Si: silicon with 3 N added, in charge state +1, structure 6054a8 was studied in PBEsol, where its total energy change from the initial state equals -3.09 eV.